Within PBEsol, CoNi4Zn2Si8 (No. 139) is found to have a density of 5.49 g/cm³, an energy above competing phases of 36 meV/atom and a states at Fermi level of 0.29 per eV per atom.
Within r²SCAN+rVV10, TiSb2O5 (C2/c) is found to have a density of 5.44 g/cm³, an energy above competing phases of 67 meV/atom and a cohesive energy of 5.20 eV/atom.
ZrTi2 (C2/m) was studied in r2SCAN, where its density equals 5.34 g/cm³, its cohesive energy equals 4.95 eV/atom and its states at Fermi level equals 1.023 per eV per atom.
BaZrSe3 (P63) was studied in r2SCAN, where its density equals 5.22 g/cm³, its energy above competing phases equals 38 meV/atom and its cohesive energy equals 4.97 eV/atom.
Within r2SCAN, LaNiO2(AsO4) (No. 11) is found to have a density of 5.38 g/cm³, an energy above competing phases of 133 meV/atom and a cohesive energy of 5.07 eV/atom.
Within r2SCAN, CdIn4Sn (No. 65) is found to have a density of 7.38 g/cm³, a cohesive energy of 2.27 eV/atom and a states at Fermi level of 0.41 per eV per atom.
NiCuBe2 (Fm-3m) was studied in r2SCAN, where its density equals 6.38 g/cm³, its energy above competing phases equals 25 meV/atom, its cohesive energy equals 4.30 eV/atom and its states at Fermi level equals 0.36 per eV per atom.
Within r²SCAN+rVV10, Nb4NiP (No. 124) is found to have a density of 8.24 g/cm³, an energy above competing phases of 100 meV/atom, a cohesive energy of 6.43 eV/atom and a states at Fermi level of 0.72 per eV per atom.
Within r2SCAN, LiLaInNbN4 (No. 82) is found to have a density of 5.83 g/cm³, an energy above competing phases of 77 meV/atom and a cohesive energy of 5.13 eV/atom.
NaAgIn2Se4 (No. 160) was studied in r²SCAN+rVV10, where its density equals 5.85 g/cm³, its energy above competing phases equals 24 meV/atom and its cohesive energy equals 3.28 eV/atom.
Within r2SCAN, In6Ga (No. 14) is found to have a density of 6.98 g/cm³, a cohesive energy of 2.46 eV/atom and a states at Fermi level of 0.41 per eV per atom.
Within r2SCAN, Si8BC6N (No. 6) (nonmagnetic calculation) is found to have a density of 3.18 g/cm³, a cohesive energy of 6.17 eV/atom and a states at Fermi level of 0.028 per eV per atom.
NaScSe (P4/nmm) was studied in r²SCAN+rVV10, where its density equals 3.05 g/cm³, its energy above competing phases equals 74 meV/atom, its cohesive energy equals 3.86 eV/atom and its states at Fermi level equals 0.19 per eV per atom.
BaAg5 (No. 191) was studied in r²SCAN+rVV10, where its density equals 8.45 g/cm³, its energy above competing phases equals -11 meV/atom, its cohesive energy equals 3.15 eV/atom and its states at Fermi level equals 0.56 per eV per atom.
Li7V2O6F3 (No. 63) was studied in r²SCAN+U, where its density equals 2.86 g/cm³ and its energy above competing phases equals 34 meV/atom.
Within HSE06, NaLiZn4In2Te8 (P-42m) is found to have a density of 4.99 g/cm³ and an energy above competing phases of 29 meV/atom.
TlAsS2 (No. 9) was studied in r2SCAN, where its density equals 4.95 g/cm³ and its cohesive energy equals 3.01 eV/atom. When TlAsS2 (lorandite, P21/c) is measured, the density is 5.53 g/cm³ (calculated from cell, X-ray).
Within r²SCAN+rVV10, K11Bi5O12 (No. 1) is found to have a density of 4.72 g/cm³, an energy above competing phases of 46 meV/atom and a cohesive energy of 3.51 eV/atom.
dysprosium(III) selenide (No. 62) was studied in r2SCAN, where its density equals 7.63 g/cm³ and its energy above competing phases equals 30 meV/atom.
Within r²SCAN+U, SrMn(CO3)2 (No. 167) is found to have a density of 3.58 g/cm³ and an energy above competing phases of 21 meV/atom.
Within r2SCAN, Cs5Rb4AuO (No. 63) is found to have a density of 2.47 g/cm³, an energy above competing phases of 51 meV/atom, a cohesive energy of 1.50 eV/atom and a states at Fermi level of 0.60 per eV per atom.
Within r²SCAN+rVV10, Sc2HfS5 (C2/m) is found to have a density of 4.05 g/cm³, an energy above competing phases of 24 meV/atom and a cohesive energy of 5.85 eV/atom.
Within r²SCAN+U, Na2VMoO6 (No. 1) is found to have a density of 4.32 g/cm³ and an energy above competing phases of 63 meV/atom.
Ac2CrO6 (No. 15) was studied in r²SCAN+U, where its density equals 7.16 g/cm³ and its energy above competing phases equals -78 meV/atom.